Simulation summary

ωB97M-V//ωB97X-D3(BJ) gives the gas-phase dissociative ionization e⁻ + WF5(OSiMe3) → WF4(OSiMe3) + F⁺ + 2 e⁻ (remark: not checked against measurements) a thermochemical threshold energy at 0 K of 22.31 eV.

harmonic transition-state theory on RPBE//rev-vdW-DF2 predicts that the reaction MoOBr3* → MoBr3* + O* on Mo(321) (remark: further bonds break past the saddle) has a log10 of the forward rate constant in s⁻¹ (200 °C) of 8.5, a log10 of the forward rate constant in s⁻¹ (300 °C) of 9.4 and a log10 of the forward rate constant in s⁻¹ (400 °C) of 10.1.